PET-OMat-S (machine-learned potential) run on LaAuSn [P6_3mc, #186] (remark: without LO-TO splitting) finished: top zone-centre optical mode = 146 cm⁻¹
WC run on BTaO4 [F-43m, #216] (remark: doubtful) finished: electron effective mass m* = 5.83 m_0
rVV10 run on TiMo3S5Se3 [P3m1, #156] finished: cell volume per atom = 19.7 Å3/atom
MS-PBEl run on Mg2VTaN4 [P2/m, #10] finished: density of electronic states g(E) within roughly 0.2 eV on either side of the Fermi level = 0.221 states/eV per atom, spin polarisation near the Fermi level = 62.90 %, max. atomic spin moment ms = 1.563 μB
GFN1-xTB (tight binding) run on Sn3Si2Ge [Imm2, #44], ε_biax = -0.5% in the (001) plane (remark: without LO-TO splitting) finished: top zone-centre optical mode = 396 cm⁻¹
DFT-LDA run on ordered Nb3Te0.5Se0.5 [Pm-3, #200] finished: density of electronic states g(E) within roughly 0.4 eV on either side of the Fermi level = 0.553 states/eV per atom, ΔH_mix relative to Nb3Te (Pm-3n) and Nb3Se (Pm-3n) = 19.16 meV per atom
r2SCAN meta-GGA run on Zn4InGaO7 [P6_3/mmc, #194], uniaxially strained by +3% along [1-100], zero transverse strain finished: static dielectric constant = 10.8
r²SCAN-L run on Ca6Al2N [C2/m, #12] finished: density of electronic states g(E) within roughly 0.2 eV on either side of the Fermi level = 1.092 states/eV per atom
DFT-LDA run on 2H-tungsten ditelluride [P6_3/mmc, #194], uniaxially strained by +1.6% along [0001], zero transverse strain (remark: without LO-TO splitting) finished: top zone-centre optical mode = 247 cm⁻¹
r2SCAN meta-GGA run on Nb5VMo2 [C2, #5], uniaxially strained by -4.5% along [100], zero transverse strain finished: density of electronic states g(E) within roughly 0.2 eV on either side of the Fermi level = 0.892 states/eV per atom, E(ε) − E(0) = 29.34 meV per atom, applied uniaxial stress (σ > 0 for tension) = -14.17 GPa
SevenNet-l3i5+D3(BJ) (machine-learned potential) run on Cs3RbAuI2Cl [Pm, #6] finished: cell volume per atom = 48.1 Å3/atom
GGA-PBEsol run on Hg2Cd4S3Se3 [P3m1, #156] finished: C44 = 13.20 GPa, polycrystalline Poisson's ratio ν (Hill average) = 0.372, vL (polycrystal) = 3.518 km/s, vt (polycrystal) = 1.587 km/s, Debye temperature derived from elastic moduli = 178.5 K
GGA-PBEsol run on MgZnY4O8 [F-43m, #216] finished: bulk elastic modulus = 126 GPa
r2SCAN meta-GGA run on D03 triiron aluminide finished: cell volume per atom = 12.1 Å3/atom
HSE06 hybrid DFT run on KNa3O2 [P-4m2] finished: calculated band-gap energy = 3.18 eV
DSH run on Sc2O2S (scandium oxysulfide) [P-3m1, #164] finished: calculated lowest direct bandgap = 4.371 eV